Mg3CaF8 [Pm-3m, #221] by PBE → crystal density 3.245 g/cm3, average nearest-neighbor distance ⟨d_NN⟩ 2.210 Å, a-axis length 5.137 Å, avg. distance from Ca to its 8 NNs 2.296 Å, avg. distance from Mg to its 8 NNs 2.202 Å
Zn4TeSe3 [P-43m, #215] by PBE → crystal density 5.196 g/cm3, average nearest-neighbor distance ⟨d_NN⟩ 2.519 Å, a-axis length 5.849 Å, avg. distance from Se to its 4 NNs 2.504 Å, avg. distance from Te to its 4 NNs 2.622 Å